Calculated properties

crystal & system & functional & remark & result \\
\hline
β-Ga₂O₃ & (Hᵢ–Al_{Ga}) defect complex, charge +1, on the Ga site with 6 O at 1.94 to 2.08 Å, atom: Al with 6 O at 1.87 to 1.98 Å, part of the defect & DFT (r2SCAN) & - & net Bader charge on Al in the ground state 2.53 e \\
gaseous TiCl3(OEt) & name: trichloro(ethoxo)titanium & binary-encounter-Bethe (BEB) theory on Hartree-Fock orbitals with an ωB97M-V threshold & not checked against measurements; Hartree-Fock's electronic state may differ from DFT's & 12 eV total electron ionisation (EI) cross-section 0.0987 Å²; 15 eV total electron ionisation (EI) cross-section 1.43 Å²; 20 eV total electron ionisation (EI) cross-section 5.59 Å²; 30 eV total electron ionisation (EI) cross-section 11.6 Å²; 50 eV total electron ionisation (EI) cross-section 16.7 Å²; 70 eV total electron ionisation (EI) cross-section 18.0 Å² \\
Sn at the coincidence interface of Cu(111) with two sheets of graphene & substituting on the most compressed Cu site, one solute atom per 0.66 nm², matched at 12:13 surface cells, rotated by 16.1°, graphene strained by -1.5% and -1.5% & r²SCAN+rVV10 & not checked against measurements; an idealized interface, with no sites tried inside the graphene & E_seg vs. substitutional solute in bulk Cu (E_seg < 0: segregation favored) 0.17 eV \\
OH adsorbed at the a-HfO₂ surface with an F density of 6.7 per nm² & coverage 0.84 per nm², intact & r²SCAN+rVV10 & one small patch, and a learned potential made the glass; the surface is metastable, as it has a lower form; a bond of the surface opens & distortion energy of the surface on adsorption 3.48 eV; adsorbate strain energy (distortion/interaction analysis) 0.00 eV; interaction energy between the deformed adsorbate and the deformed surface -5.30 eV; nonlocal vdW term of the adsorption energy -0.09 eV; change in zero-point vibrational energy on adsorption 0.14 eV; harmonic wavenumber of the highest-frequency adsorbate mode 3830 cm^-1 \\
the gas-phase addition MoOF4 + N2H4 → Mo(NH2NH)(OH)F4 & - & ωB97M-V//ωB97X-D3(BJ) & not checked against measurements & ΔH of reaction at 298 K -3.6 kJ/mol; Gibbs free energy of reaction at 100 °C and 1 bar 60.7 kJ/mol; Gibbs free energy of reaction at 200 °C and 1 bar 77.6 kJ/mol; Gibbs free energy of reaction at 300 °C and 1 bar 94.3 kJ/mol; Gibbs free energy of reaction at 400 °C and 1 bar 110.6 kJ/mol \\
CHF3 adsorbed on bare amorphous InGaZnO4 & coverage 0.86 per nm², intact & r²SCAN+rVV10 & one small patch, and a learned potential made the glass & distortion energy of the surface on adsorption 0.03 eV; adsorbate strain energy (distortion/interaction analysis) 0.06 eV; interaction energy between the deformed adsorbate and the deformed surface -0.84 eV; nonlocal vdW term of the adsorption energy -0.20 eV; change in zero-point vibrational energy on adsorption 0.02 eV; harmonic wavenumber of the highest-frequency adsorbate mode 3116 cm^-1 \\
bare Ge(001)-2×1 surface & reaction PH3(g) → PH2* + H* (dissociative adsorption; PH2 goes to the Ga atom and H to the Ge atom) at the two atoms of one dimer (bare Ge and bare Ga), 2.56 nm² cell & HSE06-D3(BJ)//r²SCAN+rVV10 & r2SCAN+rVV10 missed its lab check on barriers & ΔE‡ measured from the infinitely separated reactants 0.21 eV; reverse activation energy 1.34 eV \\
the reaction Mo((CH3)3CN)2(N(CH3)2)2* → Mo(CH3C(CH2)(CH3)N)((CH3)3CN)(N(CH3)2)2* + H* on Mo(110) precovered with 1.1 (CH3)3CN per nm² & 1.75 nm² cell & optB88-vdW//rev-vdW-DF2 & the same calculation in rev-vdW-DF2 missed its lab check on clean surfaces' barriers; an adsorbed state may be short-lived & intrinsic activation energy of the surface step, from the adsorbed reactant 0.92 eV \\
NH₂(a) → NH(a) + H(a) on the Ru(0001) facet & - & harmonic transition-state theory on optB88-vdW//rev-vdW-DF2 & the same calculation in rev-vdW-DF2 missed its lab check on barriers & log10 of the forward rate constant in s⁻¹ at 200 °C 6.5; log10 of the forward rate constant in s⁻¹ at 300 °C 7.7; log10 of the forward rate constant in s⁻¹ at 400 °C 8.5; log10(k_rev/s⁻¹) at 300 °C, per site at unit coverages 1.4 \\
gaseous TiCp2Cl⁻ & triplet, anion of: chlorobis(cyclopentadienyl)titanium & ωB97X-D3(BJ) & - & zero-point vibrational energy 4.603 eV \\
Zr–O bond cleavage in Zr(OH)₃-OZr(OH)₃ (a cluster model of ZrO₂) by HF together with H₃O⁺ in aqueous solution & 3 further explicit waters, etchant at 1 mol/L, its parts already together, a path on which the metal first binds the new group & LC-ωPBE-D3(BJ)/SMD//B3LYP-D4 & this method missed its lab check; includes the metal's uptake of water; the metal may hold too few waters; forms with a further bridge, which can be much lower, were left out & Gibbs free energy of the reactant complex relative to the separated reactants at 25 °C -125.5 kJ/mol; G_rel of the 1st TS (forming Zr–F bond, 25 °C, zero at separated reactants) -93.8 kJ/mol; ΔG of the intermediate vs. separated reactants (bond intact, new ligand other than H2O on the metal, 25 °C) -175.8 kJ/mol; ΔG‡(TS2) with respect to the separated reactants for Zr–O bond scission at 25 °C -126.4 kJ/mol; relative Gibbs energy of the post-reaction complex (25 °C, separated reactants as zero) -134.7 kJ/mol \\
gas-phase reaction GeH2(NH3) → GeH2 + NH3 & - & ωB97M-V//PBE0-D3(BJ) & not checked against measurements & bond dissociation energy at 298 K (as an enthalpy) 89.8 kJ/mol; Gibbs free energy change of the reaction at 298 K and 1 bar 51 kJ/mol; Gibbs free energy change of the reaction at 500 K and 1 bar 25 kJ/mol; Gibbs free energy change of the reaction at 700 K and 1 bar 0.0 kJ/mol \\
W(CH₃)₆ adsorbate on the silicon-terminated (112) face of tetragonal-phase WSi₂ & - & r²SCAN+rVV10//rev-vdW-DF2 & the same calculation in rev-vdW-DF2 missed its lab check & adsorption energy ΔE_ads (exothermic negative) -0.60 eV; formation energy, ΔE_form, using solid W, CH₄ gas and H₂ gas as references 6.89 eV \\
bilayer of α-In2Se3-type In2S3 (fourfold side down) on α-In2Se3-type In2S3 (fourfold side up) in AcBbA AcCbA stacking & sites lettered from the bottom, anions in capitals & optB86b-vdW & not checked against measurements; a layer's own planes slip at some shifts, so it may keep its form only by symmetry; sensitive to the choice of valence shells & energy relative to AcBbA BaAcB stacking 90.21 meV per unit cell; vertical distance between the nearest atomic planes of adjacent layers 3.683 Å \\
bare W(110) & Mo atom (in F5Mo; bonded to 5 F, and to 2 W of the surface) of the adsorbed product of the step MoF6 → MoF5* + F*, coverage 0.88 per nm² & r²SCAN+rVV10 & the product may have lower forms & minimum bond distance r_min(Mo–F) 1.89 Å; maximum bond distance r_max(Mo–F) 2.07 Å; d(Mo–W_surf) 2.66 Å; z coordinate relative to the highest non-hydrogen atom of the slab without adsorbate 2.1 Å \\
substrate-free ZrO₂ film 8 cation layers thick, cut parallel to the (100) plane of the tetragonal P42/nmc crystal & indexed on a 3.6 × 3.6 × 5.2 Å cell, with 1 NH3 taken up on each face per 37 Å² cell & r²SCAN+rVV10 & not checked against measurements; it may have no barrier to the lower form; sensitive to the arrangement of H; only metastable & ECN of cation layer 7 from the higher-vacuum-level face 6.9; ECN of cation layer 8 from the higher-vacuum-level face 5.9 \\